LAK on r2SCAN geometries predicts that an O atom (neighbours Ga at 1.86 Å (which has 4 O), Zn at 1.97 Å (4 O), Zn at 2.01 Å (4 O), Zn at 2.34 Å (4 O); 1.54 Å from the defect) at an O vacancy (charge +2; the missing O was bonded to 2 Ga and 2 Zn; nearest metals Zn at 1.6 Å, Zn at 2.1 Å, Ga at 2.4 Å, Ga at 2.9 Å and Zn at 3.1 Å) in amorphous Ga-Zn-O with Ga:Zn = 1:2 (remark: such values missed their lab check; a learned potential made the glass; includes a lasting rearrangement of the glass) has a nuclear quadrupole coupling constant C_Q of ¹⁷O of 3.98 MHz and an EFG tensor asymmetry of 0.50.
r2SCAN with semicore states gives an O atom (bonded to 1 Ga and 2 Zn at 1.87 to 2.05 Å) in amorphous InGaZnO4 (defect-free, quenched sample 4) (remark: such values missed their lab check; a learned potential made the glass) a nuclear quadrupole coupling constant C_Q of ¹⁷O of 3.30 MHz.